Formula  Symmetry  System  Functional  Remark  Result  experiment
CdLuAlSe3Te  P1  -  DFT-HSE06  -  theoretical smallest direct gap 2.716 eV  -
Hg2SnSiSb4  I-4  -  DFT-r2SCAN  -  lowest optical phonon at the zone centre (negative if imaginary) 20.96 cm⁻¹  -
wurtzite AlP  P6_3mc  pressurized to 3 GPa  DFT-r2SCAN  -  lattice constant a 3.822 Å; lattice constant c 6.282 Å; density 2.422 g/cm³; mean distance to the nearest neighbour 2.343 Å; shortest distance from P to its first shell of neighbours 2.343 Å; longest distance from P to its first shell of neighbours 2.352 Å  AlP (F-43m) at ambient pressure: density = 2.41 g/cm³
TiSn3S3Se5  P3m1  -  rVV10  without LO-TO splitting  highest zone-center phonon 305 cm⁻¹  -
La2Au3Ga  Pmm2  constrained to the Sr2Au3Ga lattice  DFT-HSE06  -  theoretical band gap 0.00 eV  -
Y6LuScO2  Fm-3m  -  DFT-r2SCAN  -  lattice constant a 9.797 Å; density 5.548 g/cm³; mean distance to the nearest neighbour 2.652 Å  -
In4Al2P3Sb3  P3m1  uniaxially strained by +1.6% along [11-20]  DFT-r2SCAN  -  lattice constant a 4.313 Å; lattice constant c 21.11 Å; density 4.693 g/cm³; mean distance to the nearest neighbour 2.574 Å; shortest distance from Al to its first shell of neighbours 2.364 Å; longest distance from Al to its first shell of neighbours 2.671 Å  -
Ag2HfP2  P-3m1  -  BEEF-vdW  -  density of states within about 0.2 eV of the Fermi level 0.079 states/eV per atom  -
Ti3Cu4  I4/mmm  +2% biaxial strain in the (001) plane  PBEsol+DMFT  -  largest lasting moment of a d shell in the paramagnet 0.359 μB; largest instantaneous moment of a d shell 1.696 μB; mass enhancement of the quasiparticles 1.322  -
Ca4Pt  P2/m  -  DFT-PBEsol  -  mean distance from the Ca site to its first shell of neighbours 2.784 Å  -
InAl2BN4  P-42m  pressurized to 5 GPa  PET-OMAD-S+D3(BJ) (machine-learned potential)  -  mean lattice thermal conductivity at 300 K 61.77 W/(m K); lattice thermal conductivity across the c axis at 300 K 64.65 W/(m K); lattice thermal conductivity along the c axis at 300 K 56.00 W/(m K); mean lattice thermal conductivity at 300 K with a single isotope of each element 62.45 W/(m K)  -
LaAlTa2O8  Cmmm  -  DFT-HSE06  -  volume 12.4 Å³ per atom  -
Ta2ZrGe6  C222  -  DFT-r2SCAN  -  density of states within about 0.2 eV of the Fermi level 0.242 states/eV per atom  -
CaLi2Zn2  I4/mmm  constrained to the CaCu2Zn2 lattice  DFT-HSE06  -  density of states within about 0.2 eV of the Fermi level 0.435 states/eV per atom  -
BaAl2O4  C2  uniaxially strained by -1.2% along [001]  SCAN+rVV10  doubtful  theoretical smallest direct gap 4.580 eV  unstrained BaAl2O4 (P63): band gap = 5.8 eV (approximate)
ZrTi2AlIn2  I4/mmm  -  DFT-PBEsol  -  elastic constant C33 157.6 GPa; elastic constant C44 88.80 GPa; Poisson's ratio (Hill average) 0.272; longitudinal speed of sound in a polycrystal 5.338 km/s; transverse speed of sound in a polycrystal 2.989 km/s; elastic Debye temperature 374.4 K  -
BeAl2SiN4  I-42m  -  DFT-PBEsol  -  birefringence (extraordinary less ordinary index) 0.001  -
Mg2PtO4  Cmmm  -  DFT-r2SCAN  -  formation energy -2.03 eV per atom  -
NaZnAsO4  I-4  uniaxially strained by -1% along [100]  DFT-r2SCAN  -  volume 14.2 Å³ per atom  -
W5Ta4  C2/m  -  DFT-r2SCAN  without LO-TO splitting  highest zone-center phonon 203 cm⁻¹  -
KMgPCl6  P312  (10-10)-plane biaxial strain: +2.4%  DFT (LDA)  -  volume 26.0 Å³ per atom  -
BaPt2In  R-3m  -  DFT-HSE06  -  density of states within about 0.2 eV of the Fermi level 0.395 states/eV per atom; mean Fermi velocity 6.130 10⁵ m/s; shear modulus (Hill average) 25.87 GPa; Young's modulus (Hill average) 68.07 GPa; elastic constant C11 133.7 GPa; elastic constant C12 67.55 GPa  -
K2CdSiTe4  I-42m  -  PET-OMAD-S (machine-learned potential)  -  volume 31.8 Å³ per atom  -
CaZn2O3  P31m  -  CAM-B3LYP  -  theoretical smallest direct gap 6.221 eV  -